DFT results

Co replacing Al (CoAl) in Al2SbAs (space group P-4m2) (alloy with an ordered atomic arrangement) was studied in r2SCAN+rVV10 with HSE06 band edges (remark: such peaks were too low in GaN; this method missed its lab check on levels), where its luminescence band maximum for radiative capture of an electron by the defect with charge 0 equals 0.60 eV.

Within r2SCAN with HSE06 band edges, Pt on In's site in InAl7N8 (space group Cm) (an ordered alloy) (remark: such peaks were too low in GaN) is found to have a luminescence band maximum for radiative capture of an electron by the defect with charge +1 of 2.29 eV.

Sb replacing Cd (SbCd) in CdMg3Te4 (space group P-43m) (alloy with an ordered atomic arrangement) was studied in r2SCAN+rVV10 with HSE06 band edges (remark: such peaks were too low in GaN), where its vertical emission energy for radiative hole capture by the 0 state equals 0.90 eV.

Within r2SCAN with HSE06 band edges, Rh on Li's site in ferroelectric LiTaO3 (space group R3c) (remark: such peaks were too low in GaN) is found to have a vertical emission energy for radiative hole capture by the 0 state of 2.47 eV.

Ir replacing Sc (IrSc) in C-type scandium oxide (Wyckoff 8a site, 6-fold coordinated by O, mean neighbour distance 2.12 Å) was studied in r2SCAN with HSE06 band edges (remark: such peaks were too low in GaN), where its luminescence band maximum for radiative capture of an electron by the defect with charge +1 equals 2.57 eV.

Within r2SCAN with HSE06 band edges + a polaron self-interaction correction, Be replacing Si (BeSi) in silicon carbodiimide nitride (Si2CN4) (space group Aea2) (remark: such peaks were too low in GaN) is found to have a luminescence band maximum for radiative capture of an electron by the defect with charge -1 of 2.50 eV.